compound	system	theory	remark	formation energy (charge +2) [eV]
vacant O site near the junction of HfO2 with the (001) surface of Ge	4.6 Å into the amorphous HfO2 from interface 1, the upper (001) face of Ge against HfO2, at a site bonded to 3 Hf, Fermi level at the VBM of Ge, against O2 molecules	HISS	one site in one model; includes a wider rearrangement of the stack; a lower structure may be missing; not checked against measurements	0.69